Calculated properties

Formula & Symmetry & Case & Method & Remark & Result \\
\hline
orthorhombic ZrCaO$_{3}$(100) surface & No. 62 & 11.6 Å film & rigid-ion Morse (force field) & - & γ$_{surf}$ 2.1 J/m² \\
Ru2PtNi & P4mm & (110) surface, 7.6 Å film & PBEsol & doubtful: it includes the strain energy of another functional's geometry & γ$_{surf}$ 2.9 J/m² \\
HfZrTi2O8 & C222 & neutral Ti vacancy, 36-atom cell, from the pure elements & PBEsol & - & defect formation enthalpy ΔH$_{f}$ 12.4 eV \\
trigonal SnGe$_{4}$Si & No. 156 & - & PET-OMat-S+D3(BJ) (machine-learned potential) & - & average volume per atom 24 A^3/atom \\
monoclinic InScYN$_{3}$ & No. 12 & - & PBEsol & - & bulk modulus K 180 GPa \\
tetragonal TiHfSr$_{2}$O$_{6}$ & No. 87 & - & LDA & doubtful & hole effective mass (harmonic mean over directions) 2.069 m₀ \\
monoclinic Ni$_{2}$PdPtSi$_{3}$Ge & No. 6 & - & PBEsol & - & average distance from Si to its 8 nearest neighbors 2.516 Å; average distance from Ge to its 8 nearest neighbors 2.551 Å \\
rhombohedral Pb$_{5}$S$_{2}$Se$_{2}$Te(11$\bar{2}$0) surface & No. 166 & 8.6 Å film & HSE03 & - & theoretical E$_{g}$ (direct) 1.536 eV \\
PbGe & P3m1 & Ag substituting for Pb (site 1 of 3), 1 in 12 & PBE & doubtful: it includes the strain energy of another functional's geometry & ΔE$_{sub}$ 0.4 eV \\
trigonal HfZrS$_{3}$Se & No. 156 & Cl-on-Se substitution ($\mathrm{Cl_{Se}}$), 1 in 4 & PBE+D3(BJ) & - & theoretical width of the largest electronic gap close to E$_{F}$ 0.567 eV; theoretical HOMO-LUMO energy gap ΔE$_{HL}$ 0.000 eV \\
orthorhombic BeTi & No. 74 & - & PBEsol & - & D(E) averaged from about 0.4 eV below to about 0.4 eV above E$_{F}$ 0.766 states/eV per atom \\
α-SnO & P4/nmm & sheet, 1 layer & LDA & - & cleavage energy E$_{cl}$ 0.5 J/m² \\
LaAgO2 & R-3m & (11-20) surface, 3.8 Å film & PBE & - & EA 2.0 eV \\
tetragonal ZnBe$_{3}$O$_{4}$ & No. 121 & neutral Zn-on-Be antisite ($\mathrm{Zn_{Be}}$) (site 2 of 2), under +0.5% of biaxial strain in the (001) plane, 32-atom cell, from the pure elements & MACE-MPA-0 (machine-learned potential) & - & defect formation enthalpy ΔH$_{f}$ 3.1 eV \\
tetragonal PbSbO$_{2}$Br & No. 107 & - & PBE & - & cell length a 3.918 Å; lattice parameter c 13.33 Å; volumetric mass density 7.153 g/cm³; mean nearest-neighbour (NN) spacing 2.465 Å; separation of the closest pair of atoms 2.176 Å \\
trigonal Mg$_{3}$ICl$_{5}$ & No. 157 & two-dimensional crystal, 1 layer & HSE06@PBE & - & EA 1.8 eV \\